DFT results

low-density amorphous InGaZnO4 (5.53 g/cm³), Zn atom (bonded to 4 O; 2.97 Å from the defect) at an O vacancy holding one H (charge -1; as H on metal; the missing O was bonded to 1 In, 1 Ga and 1 Zn; nearest metals Zn at 1.8 Å, In at 2.4 Å, Ga at 2.8 Å, In at 2.9 Å and Zn at 3.0 Å); r2SCAN (remark: not checked against measurements; a learned potential made the glass; metals trap two of the electrons, and in HSE06 such forms are almost never as stable as charge +1; includes a lasting rearrangement of the glass; without the cell's charged background, about 0.2 eV higher per unit of positive charge; with the core hole its sign may differ); initial-state Zn 1s core-level binding energy shift relative to the Zn average in the defect-free film: 0.16 eV; initial-state zinc 1s core-electron binding energy minus that of the same atom without the defect: 0.03 eV